When V_Ga near the interface of SiO2 with the (1-100) face of GaN (distance into GaN from interface 2: 0.6 Å, first coordination shell of 3 N and 1 O) is calculated with HSE06 (remark: one site in one model; a metastable level; includes a wider rearrangement of the stack; the carrier is trapped on other atoms nearby; not converged with the cell's size; this method missed its lab check), the (+3/+2) charge transition level above the VBM of GaN is 1.09 eV, the distance below the GaN CBM of the Fermi level at which charge states +3 and +2 have equal formation energy is 2.12 eV, the ε(+3/+2) − E_VBM, a-SiO2 is 2.36 eV, the (+3/+2) charge transition level below the CBM of amorphous SiO2 is 5.11 eV, the (+2/+1) charge transition level above the VBM of GaN is 0.63 eV and the distance below the GaN CBM of the Fermi level at which charge states +2 and +1 have equal formation energy is 2.58 eV.
We ran HSE06 on an interface-adjacent H interstitial at the coherent Al0.5Ga0.5N/GaN(0001) heterointerface (d = 6.3 Å from interface 1 into Al0.5Ga0.5N, the Ga face (0001) of GaN against Al0.5Ga0.5N, Ga_1N_1 bonding for q = +1, Al_2Ga_1 bonding for q = -1) (remark: one site in one model; a metastable level; the H stays a proton, with its electrons on the stack's own atoms; its depth differs with its charge; this method missed its lab check) and found that its (0/-1) charge transition level above the VBM of GaN is 1.92 eV, its distance below the GaN CBM of the Fermi level at which charge states 0 and -1 have equal formation energy is 1.29 eV, its (0/-1) charge transition level above the VBM of Al0.5Ga0.5N is 2.15 eV and its distance below the Al0.5Ga0.5N CBM of the Fermi level at which charge states 0 and -1 have equal formation energy is 2.00 eV.
When a Ga vacancy holding 3 added H near the Al2O3-on-GaN(0001) interface (3.4 Å into the GaN from its (0001) gallium-face interface with Al2O3 (interface 1)) is calculated with r2SCAN (remark: one site in one model; one charge is only metastable; includes a wider rearrangement of the stack; the same calculation in HSE06 missed its lab check), the (+2/0) charge transition level above the VBM of GaN is -0.14 eV and the (+1/0) charge transition level above the VBM of GaN is -0.14 eV.
When fluorine on the nitrogen site near the interface of Si3N4 on polar-face GaN (6.1 Å into the GaN from its (0001) gallium-face interface with Si3N4 (interface 1)) is calculated with HSE06 (remark: one site in one model; this method missed its lab check), the (+2/0) charge transition level above the VBM of GaN is 2.60 eV.
When a Ga vacancy with added 2 H near the interface of Al2SiO5 on GaN(0001) (3.5 Å into the GaN from interface 1, the Ga face, (0001), of GaN against Al2SiO5) is calculated with HSE06 (remark: one site in one model; a metastable level; a broken-symmetry spin state; this method missed its lab check), the (+1/0) charge transition level above the VBM of GaN is 0.58 eV.
We ran r2SCAN on a Ga vacancy near the interface of pseudomorphic Al0.25Ga0.75N on GaN(0001) (4.2 Å into the Al0.25Ga0.75N from interface 1, the Ga face, (0001), of GaN against Al0.25Ga0.75N) (remark: one site in one model; one charge is only metastable; the defect moves or rebonds away from this site; the same calculation in HSE06 missed its lab check) and found that its (+4/+3) charge transition level above the VBM of GaN is -0.43 eV.
When a Ga vacancy near the interface of HfO2 on GaN(0001) (4.2 Å into the GaN from interface 2, the N face, (000-1), of GaN against HfO2, at a site bonded to 4 N) is calculated with TASK (remark: one site in one model; a metastable level in HSE06; the defect moves or rebonds away from this site; the same calculation in HSE06 missed its lab check), the (+2/+1) charge transition level above the VBM of GaN is 0.59 eV and the (+1/0) charge transition level above the VBM of GaN is 0.02 eV.